Q: What does r²SCAN+D4 give for Bi2Te3 (P21/m)?
A: The directionally averaged hole effective mass (harmonic mean) is 0.420 m0 and the optical transition energy (median) is 2.383 eV.
Measurements on Bi2Te3 (R-3m) find a hole mass of 0.2 m_e (300 K).

Q: What does optB88-vdW give for orthorhombic HIrS2 (Pmn2_1)?
A: The directionally averaged hole effective mass (harmonic mean) is 0.273 m0.

Q: What does LAK give for trigonal HfSn2S2Se4 (P3m1)?
A: The directionally averaged hole effective mass (harmonic mean) is 0.633 m0.

Q: What does LDA give for cubic Ca2AlNbO6 (Fm-3m)?
A: The directionally averaged hole effective mass (harmonic mean) is 1.139 m0.